Simulation summary

crystal & space group & case & theory & remark & result \\
\hline
β-Ga2O3 (C2/m) with Nb on 2.5% of the Ga sites (9.5×10²⁰ cm⁻³) & - & periodic array of neutral dopants, site beside 6 O, at the undoped r2SCAN lattice, site symmetry m, no spin-orbit coupling & r2SCAN meta-GGA & the same calculation in HSE06 missed its lab check; dopant states pin the Fermi level, so the carrier count is an estimate & calculated bandgap shift upon doping, measured between the host-like band edges 0.096 eV \\
the gas-phase reaction Pt(PMe3)3 → Pt(PMe3)2 + PMe3 & - & - & a collision-limit estimate on ωB97M(2)//PBE0-D3(BJ) & not checked against measurements & log10(k∞,max/s⁻¹) at 200 °C 6.5; log10(k∞,max/s⁻¹) at 300 °C 8.5; log10(k∞,max/s⁻¹) at 400 °C 10.0 \\
SiO2 on Si(001) under 1.5% biaxial tension & - & O atom (bonded to 2 Si at 1.65 to 1.66 Å with an angle of 142°; 0.3 Å into the Si from the interface) in a stack & HSE06 hybrid DFT & one small model of the interface & O IAO charge (ground state) -0.88 e \\
TiN(100) (clean surface) & - & reaction [C5HF6O2]* + MoO2Cl2 → Cl* + [C5HF6O2]MoO2Cl* at a full inhibitor layer of hexafluoroacetylacetone (enol) (bound by Hhfac → C5HO2F6* + ½ H2; 2.8 per nm²), slab cell with a surface area of 1.78 nm² & rev-vdW-DF2//r2SCAN+rVV10 & not checked against measurements; its electronic state is in doubt & ΔE‡ relative to the separated reactants 2.40 eV; transition-state energy relative to the adsorbed state 2.68 eV \\
Si(GeH₃)(SiH₃)(OH)-H + H₂O₂ reaction (aqueous Si-H oxidation, cluster model of SiGe) & - & 3 further explicit waters, etchant at 1 mol/L, a second alternative to the lowest path found, one-step oxidation & LC-ωPBE-D3(BJ)/SMD//B3LYP-D4 & this method missed its lab check & Δ‡G at 25 °C (greatest increase from the reactants or any preceding local minimum) 186.6 kJ mol⁻¹ \\
an isolated pair of neutral Cd and Os atoms & - & lowest electronic state found, relative to the separate atoms & scalar-relativistic CCSD(T) & not checked against measurements & interatomic potential at 0.9 Å 442.9 eV; interatomic potential at 1 Å 276.1 eV \\
substitutional Ru on the Ni site in amorphous Ni₆₀Nb₄₀ & - & mean across local environments, one per site & r2SCAN meta-GGA & not checked against measurements; a learned potential made the glass; only 2 sites gave a value & substitution energy relative to bulk Ru and bulk Ni 0.09 eV \\
single F-for-O substitution in a low-density model of amorphous InGaZnO₄ at 4.75 g/cm³ & - & - & r2SCAN meta-GGA & a learned potential made the glass; not checked against measurements & standard deviation over sites of the reaction energy for filling the O vacancy from ½F₂ (charge 0 when empty, +1 when filled, Fermi level at the CBM) 0.39 eV \\
diamond cubic Si & Fd-3m & S on Si's site next to Sn on Si's site, net spin 1 μB at charge +1 and 0 μB at charge 0 & HISS & such barriers missed their lab check, and real ones can be far lower & nonradiative electron capture barrier in the Marcus approximation, charge state +1 before capture 0.38 eV \\
aqueous C6H6NO6³⁻ & - & singlet; ligand, in any protonation state: nitrilotriacetate & B3LYP-D4/C-PCM with no outer waters & - & harmonic wavenumber of the highest-frequency mode 3073 1/cm \\
unimolecular decomposition of As(O)H(g) to AsH(g) and O(g) & - & - & ωB97M-V//ωB97X-D3(BJ) & not checked against measurements & bond dissociation energy at 0 K 4.56 eV \\
model 2 of the amorphous SiO₂/amorphous InGaZnO₄ heterostructure & - & O atom (bonded to 2 Si at 1.60 to 1.61 Å with an angle of 148°; 5.7 Å into the amorphous SiO2 from the interface) in a stack & r2SCAN ΔSCF on HSE06 geometries & atoms' shifts narrowly missed their lab check; one small model of the interface; includes this model's interface dipole & O 1s CLS vs. mean BE inside a-InGaZnO₄ 1.85 eV \\